| Formula | Symmetry | Theory | Result |
|---|---|---|---|
| Mg30NiAlO32 | P4/mmm, no. 123 | r²SCAN+U | conduction-band density-of-states effective mass 0.28 m₀; effective density of states for electrons at T = 300 K 3.7e+18 cm^-3; energy separation to the next conduction band of the same spin 1.50 eV; energy separation to the opposite-spin conduction band minimum 0.03 eV; mh* 49 m₀; m*_DOS,h 10 m₀ |
| BiTeO4 | Cc, no. 9 | r2SCAN meta-GGA | conduction-band density-of-states effective mass 1.2 m₀; effective density of states for electrons at T = 300 K 3.1e+19 cm^-3; energy difference between the first and second conduction bands 0.16 eV; mh* 1.7 m₀; m*_DOS,h 4.3 m₀; effective density of states in the valence band at 300 K 2.2e+20 cm^-3 |
| Cr3TeI6Br | P3m1 | r²SCAN+U+rVV10 | conduction-band density-of-states effective mass 2.5 m₀; effective density of states for electrons at T = 300 K 9.9e+19 cm^-3; energy separation to the next conduction band of the same spin 0.01 eV; energy separation to the opposite-spin conduction band minimum 1.74 eV; mh* 1.5 m₀; m*_DOS,h 2.9 m₀ |
| Ca3MgTe4 | Cmmm, no. 65 | r²SCAN+rVV10 | conduction-band density-of-states effective mass 0.73 m₀; effective density of states for electrons at T = 300 K 1.6e+19 cm^-3; energy difference between the first and second conduction bands 0.00 eV; mh* 0.65 m₀; m*_DOS,h 0.93 m₀; effective density of states in the valence band at 300 K 2.3e+19 cm^-3 |
| KInS2 | R-3m, no. 166 | r2SCAN meta-GGA | conduction-band density-of-states effective mass 0.30 m₀; effective density of states for electrons at T = 300 K 4.2e+18 cm^-3; energy difference between the first and second conduction bands 2.01 eV; mh* 0.91 m₀; m*_DOS,h 5.6 m₀; effective density of states in the valence band at 300 K 3.4e+20 cm^-3 |
| Rb3TlS3 | C2/m, no. 12 | r²SCAN+rVV10 | conduction-band density-of-states effective mass 0.40 m₀; effective density of states for electrons at T = 300 K 6.5e+18 cm^-3; energy difference between the first and second conduction bands 0.65 eV; mh* 4.3 m₀; m*_DOS,h 9.8 m₀; effective density of states in the valence band at 300 K 7.7e+20 cm^-3 |
| Ba2ScMoO6 | P42/mnm, no. 136 | r²SCAN+U | conduction-band density-of-states effective mass 0.93 m₀; effective density of states for electrons at T = 300 K 2.2e+19 cm^-3; energy separation to the next conduction band of the same spin 0.00 eV; energy separation to the opposite-spin conduction band minimum 0.53 eV; mh* 2.9 m₀; m*_DOS,h 3.7 m₀ |
| RbCuGa2Br8 | P-3, no. 147 | r²SCAN+rVV10 | conduction-band density-of-states effective mass 0.37 m₀; effective density of states for electrons at T = 300 K 5.7e+18 cm^-3; energy difference between the first and second conduction bands 0.74 eV; mh* 13 m₀; m*_DOS,h 19 m₀; effective density of states in the valence band at 300 K 2.1e+21 cm^-3 |